Simulation summary

| Compound | Space group | System | Functional | Remark | Isotropic ⁵⁷Fe hyperfine coupling a [MHz] | Axial ⁵⁷Fe hyperfine coupling b (A∥ = a + 2b) [MHz] |
|---|---|---|---|---|---|---|
| wurtzite GaN | P63mc | Fe on Ga's site next to Mg on Ga's site, charge 0, spin 2, about Cs symmetry, nucleus: Fe with 4 N at 1.85 to 1.93 Å, part of the defect and with the most spin | PBEsol on HSE06 geometries | transition-metal guests' couplings missed their lab check; the orbital term is left out, and may be large | -11.3 | -1.68 |
| beta-gallia | C2/m, #12 | (Fe_Ga + Ca_Ga) complex, charge -1, spin 5/2, on the Ga site with 6 O at a mean 2.00 Å and the Ga site with 6 O at a mean 2.00 Å, about C1 symmetry, nucleus: Fe with 6 O at 1.88 to 2.13 Å, part of the defect and with the most spin | DD-PBE0 on HSE06 geometries | transition-metal guests' couplings missed their lab check; the orbital term is left out, and may be large | -21.1 | 0.07 |
| cubic magnesium monoxide (MgO) | Fm-3m, #225 | point defect Fe_Mg, charge -1, spin 3/2, about D2h symmetry, nucleus: Fe with 6 O at 2.22 to 2.23 Å, part of the defect and with the most spin | DFT-HSE06 | transition-metal guests' couplings missed their lab check; the orbital term is left out, and may be large | -22.0 | -3.77 |